{"compound": "Mg3Cd2ZnO6 (magnesium cadmium zinc oxide)", "space_group": "C2/m, #12", "method": "r2SCAN+D3(BJ)", "theoretical bandgap energy [eV]": 1.96}
{"compound": "(001)-oriented A-type lanthanum oxide surface", "system": "18.1 Å thin film", "method": "DFT-HSE06", "theoretical bandgap energy [eV]": 5.34, "experiment": "bulk La2O3 (P-3m1): band gap 5.4 eV"}
{"compound": "ordered TiSi0.5Ge0.5", "system": "film, in (010) orientation,, approximately 7 Å thick, indexed in the unit cell of the ordered structure", "method": "DFT (LDA)", "theoretical bandgap energy [eV]": 0.00}
{"compound": "(11-20)-oriented ordered ZnS0.75Te0.25 surface", "space_group": "P3m1, #156", "system": "9.8 Å thin film", "method": "PBE0@PBE", "theoretical bandgap energy [eV]": 3.29}